{"compound": "wurtzite-kesterite Ag₂ZnSiS₄", "system": "+3% axial strain in the [010] direction", "method": "PBEsol", "calculated band-gap energy [eV]": 1.64, "expt.": "unstrained Ag2ZnSiS4 (monoclinic, Pc): band gap = 3.28 eV (direct)"}
{"compound": "Ir1 Ru1 Sc4", "space_group": "I422", "system": "at p = 4 GPa", "method": "r2SCAN", "calculated band-gap energy [eV]": 0.00}
{"compound": "Bi1 Sc4 Se3", "space_group": "Pmmm", "system": "ε = +2.4% along [010], all other strain components zero", "method": "HSE06", "calculated band-gap energy [eV]": 0.00}
{"compound": "C3H3ClN2O3", "space_group": "P21/m", "method": "r²SCAN+rVV10", "calculated band-gap energy [eV]": 3.33}
{"compound": "AsCl3", "space_group": "R-3", "system": "at 8 GPa", "method": "evGW0@PBEsol", "calculated band-gap energy [eV]": 4.54}
{"compound": "La7 O12 Y1", "space_group": "Pm", "system": "under biaxial strain of -0.8% in the (001) plane", "method": "SG4", "calculated band-gap energy [eV]": 2.21}
{"compound": "ZnGa3", "space_group": "P4/mmm", "system": "+1.5% uniaxial strain along [110]", "method": "AM05", "calculated band-gap energy [eV]": 0.00}
{"compound": "Au4 Ga1 Mg3", "space_group": "P4/mmm", "method": "HSE06", "calculated band-gap energy [eV]": 0.00}
{"compound": "Ge1 O2 S2 Sr2", "space_group": "C2/m", "system": "fixed Sr₂SnO₂S₂ cell", "method": "HSE12s", "calculated band-gap energy [eV]": 2.89}
{"compound": "C1 Y2", "space_group": "R3̄m", "method": "HSE06", "calculated band-gap energy [eV]": 0.00, "expt.": "band gap = 0 eV (metallic, no gap)"}
{"compound": "Co2 Ga4 Ir1 Pd1", "space_group": "C2/m", "system": "R3̄m ordered phase", "method": "HSEsol", "calculated band-gap energy [eV]": 0.00}
{"compound": "O12 Sb6 Te1", "space_group": "R3̄", "method": "HSE06", "calculated band-gap energy [eV]": 4.03}
{"compound": "Ag4 Ca3 In2", "space_group": "C2/m", "method": "mBEEF", "calculated band-gap energy [eV]": 0.00}
{"compound": "B1 O5 P1 Pb1", "space_group": "P3₁21", "method": "r²SCANh", "calculated band-gap energy [eV]": 5.85}
{"compound": "H-type La₂Si₂O₇", "space_group": "P1̄", "system": "ε = +1.5% along [010], all other strain components zero", "method": "DD-RSH-CAM", "calculated band-gap energy [eV]": 8.54}
{"compound": "C4 Ge1 Hf4 Sn1", "space_group": "I4̄", "method": "HSE06", "calculated band-gap energy [eV]": 1.07}